[PET-OMat-S (machine-learned potential)] B6P2AsSb3 [P3m1, no. 156], neutral V_Sb defect (site 1 of 3), 48-atom cell, from the pure elements: ΔEf = 4.5 eV
[DFT (PBEsol)] BaSrPdAl [R3m], (11-20) surface, 8.8 Å film: calculated bandgap energy = 0.0 eV
[r2SCAN meta-GGA] H3GaNF3 [C2, no. 5], As_N defect, 1 in 6: calculated largest Eg near the Fermi energy = 4.922 eV, calculated gap between the highest occupied and lowest unoccupied levels = 4.922 eV
[HSE06 hybrid DFT] NbHf4N4 [I4/m, no. 87]: density of states N(E) averaged over approximately EF ± 0.4 eV = 0.250 states/eV per atom
[optB88-vdW] AlScO3 perovskite [Pnma, no. 62], Br_O defect (site 1 of 2), 1 in 24: net magnetic moment of the simulation cell (spin only) = 1 μB
[DFT-LDA] CaF2-type PtAl2, substitutional Bi impurity at the Al site, 1 in 16 (remark: doubtful: it includes the strain energy of another functional's geometry): ΔE_sub = 1.8 eV
[HSE06 hybrid DFT] PbPoMnO6 [P312, no. 149], neutral Pb_i defect, 27-atom cell: calculated gap between the highest occupied and lowest unoccupied levels = 0.910 eV, net magnetic moment of the simulation cell (spin only) = 7 μB, largest local spin magnetic moment μ_spin = 2.922 μB
[MACE-MPA-0 (machine-learned potential)] ZnCoMn2 [F-43m, no. 216]: volume per atom = 12 Å³/atom
[HSE06+D3] GaInSe2 [Imm2, no. 44], nanosheet, 2 layers: calculated bandgap energy = 2.0 eV
[DFT (PBEsol)] YLa2P2 [P4/mbm, no. 127]: volume per atom = 24 Å³/atom
[r2SCAN meta-GGA] NiIr3 [P4/mmm, no. 123], (110) face, 5.7 Å film: density of states N(E) averaged over approximately EF ± 0.2 eV = 1.273 states/eV per atom
[DFT (PBEsol)] FeIrB [Fdd2]: lowest Γ-point phonon frequency excluding acoustic modes (imaginary reported as negative) = 77.02 cm-1